Calculated properties

InGaZnO₄ with an amorphous structure, O vacancy (charge +1; the missing O was bonded to 2 In and 1 Zn; nearest metals In at 1.9 Å, In at 2.2 Å, Zn at 2.5 Å, Ga at 3.4 Å and Ga at 3.6 Å) by HSE06 on r2SCAN geometries (remark: not checked against measurements; a learned potential made the glass; this form is never the stable one in HSE06) => root-mean-square width of the entire electron spin resonance spectrum arising from indium, gallium and hydrogen hyperfine interactions 397.2 mT, square root of the second central moment of the full EPR spectrum due to In, Ga and H hyperfine interactions without the nucleus contributing most 104.8 mT, spin PR (fraction of the ~170-atom supercell) 0.034